Calculated properties

Formula; System; Method; Remark; Shortest Hf–O bond length [Å]; Length of the longest hafnium–oxygen bond [Å]; Shortest Hf–F bond length [Å]; Length of the longest hafnium–fluorine bond [Å]; Bond length between surface Hf and adsorbate F [Å]
fluorinated monoclinic HfO2(001) surface with 7.6 bridging F atoms per nm²; "surface Hf atom (bonded to 5 O and 2 F, and to F of the adsorbate; 1.4 Å below the adsorbate-free surface's top heavy atom) beside intact adsorbed BF3, areal coverage of 0.95 per square nanometer"; r2SCAN+rVV10; "one of several forms of this termination; the surface is metastable, as it has a lower form"; 2.03; 2.30; 2.07; 2.13; 2.30